DFT results

We ran r²SCAN+rVV10 on orthorhombic AuAsS (Pca21, no. 29) and found that its m*h,a is 0.34 m_e, its hole effective mass along c is 0.53 m_e and its hole mass along the b-axis is 1.6 m_e.
When IrI3 (R-3) is calculated with r²SCAN+rVV10, the mh* (ab plane) is 1.1 m_e and the hole effective mass along c is 4.0 m_e.
We ran r²SCAN+rVV10 on Rb2PtBrCl3 (Amm2) and found that its m*h,a is 3.0 m_e and its hole mass along the b-axis is 42 m_e.
We ran r²SCAN+rVV10 on monoclinic HgK2Se2 (C2/m, no. 12) and found that its hole mass along the b-axis is 1.1 m_e, its mh* (2° from a) is 2.2 m_e and its valence-band hole effective mass at an angle of 2° to the reciprocal axis c* is 3.0 m_e.
When rhombohedral BiY2NaO6 (R3, no. 146) is calculated with r2SCAN meta-GGA, the mh* (ab plane) is 16 m_e and the hole effective mass along c is 15 m_e.
When monoclinic NpRb3O4 (P2/c, no. 13) is calculated with r2SCAN meta-GGA, the valence-band hole effective mass at an angle of 3° to c is 7.5 m_e.
We ran r2SCAN meta-GGA on monoclinic HfCuF6 (C2/m, no. 12) and found that its valence-band hole effective mass at an angle of 13° to the reciprocal axis c* is 20 m_e.
When monoclinic ScRbGeS4 (P21/m, no. 11) is calculated with r²SCAN+rVV10, the hole mass along the b-axis is 0.44 m_e, the valence-band hole effective mass at an angle of 2° to the reciprocal axis a* is 23 m_e and the valence-band hole effective mass at an angle of 2° to c is 41 m_e.
When Al5As3Se3 (Pmm2) is calculated with r2SCAN meta-GGA, the m*h,a is 0.41 m_e and the hole effective mass along c is 4.8 m_e.
We ran r2SCAN meta-GGA on Sr2ZnZrS5 (Cmc21) and found that its hole effective mass along c is 0.71 m_e, its m*h,a is 1.1 m_e and its hole mass along the b-axis is 1.7 m_e.
When MnVCl4 (Imma) is calculated with r²SCAN+U, the m*h,a is 8.5 m_e, the hole mass along the b-axis is 17 m_e and the hole effective mass along c is 30 m_e.
When Sr3In2P4 (Pnnm) is calculated with r²SCAN+rVV10, the hole effective mass along c is 0.25 m_e, the hole mass along the b-axis is 0.62 m_e and the m*h,a is 1.9 m_e.